Q: What does LDA (VWN) give for HfVTe4 [P2/m, No. 10]?
A: The DOS within ~0.2 eV of EF is 0.579 states/eV per atom, the spin polarization ratio near the Fermi energy is 51.57 % and the highest spin magnetic moment among all atomic sites is 1.226 Bohr magnetons.

Task: estimate the r²SCAN result for ScNb2VB4(010) [Amm2, No. 38] (slab thickness = 6.6 Å).
Answer: DOS within ~0.2 eV of EF 0.615 states/eV per atom